DFT results

Calculations on (1,5-cyclooctadiene)dimethylplatinum adsorbed on bare Cu(111) (associative (non-dissociative) adsorption at 1.14 nm⁻²) with r²SCAN+rVV10 yield a shortest interfacial H-Cu bond, adsorbate H to substrate Cu of 2.13 Å, a largest-magnitude change in Pt-C bond length on adsorption (signed) of 0.056 Å and a largest-magnitude change in C-H bond length on adsorption (signed) of 0.012 Å.